The (100) surface of orthorhombic Cu₂GeSe₃ (Imm2, no. 44) (film 4.0 angstroms in thickness) was studied in PBE+D3(BJ), where its VBM depth below vacuum equals 4.76 eV.
Within HSE06 hybrid DFT, the (100) surface of TiSiO₄ (Cmmm, no. 65) (film 9.4 angstroms in thickness) is found to have a VBM depth below vacuum of 8.58 eV.
The (010) surface of Al5P2As2Sb (Imm2) (4.0 Å film) was studied in DFT-LDA, where its VBM depth below vacuum equals 5.08 eV.
Within rSCAN, the (100) surface of ordered MgSe₀.₄Te₀.₆ (C2/m, no. 12) (film 9.2 angstroms in thickness) is found to have a VBM depth below vacuum of 5.47 eV.
The (110) surface of HfS2 (I-42d) (5.8 Å film) was studied in DFT (PBE) (remark: doubtful: the cells may differ in a second way, such as a distortion that only some of them made, so their differences needn't come from the stated change), where its VBM depth below vacuum equals 6.52 eV.
A sheet of In3AlGa2Se6 was studied in DFT-LDA (remark: doubtful), where its VBM depth below vacuum equals 6.29 eV.
Within r2SCAN+rVV10, a two-dimensional crystal of ordered W₀.₅Mo₀.₅SSe (Pm, no. 6) (1L) (remark: doubtful) is found to have a VBM depth below vacuum of 6.12 eV.
Within DFT (PBE), the (110) surface of InGa2As3 (Cmc21) (8.0 Å film) is found to have a VBM depth below vacuum of 5.10 eV.
The (10-10) surface of sodium lanthanum telluride NaLaTe₂ (R-3m, no. 166) (film 5.3 angstroms in thickness) was studied in vdW-DF-C09, where its VBM depth below vacuum equals 4.39 eV.
Within PBE+D3(BJ), the (100) surface of Ag2IBr (P4/nmm) (6.4 Å film) is found to have a VBM depth below vacuum of 5.34 eV.
The (100) surface of strontium chloride SrCl₂ (Pnnm, no. 58) (film 16.5 angstroms in thickness) was studied in r2SCAN+D3(BJ)-ATM, where its VBM depth below vacuum equals 7.75 eV.
The (010) surface of tin hafnium sulfide SnHfS₃ (Pnma, no. 62) (film 7.4 angstroms in thickness) was studied in DFT-LDA, where its VBM depth below vacuum equals 6.08 eV.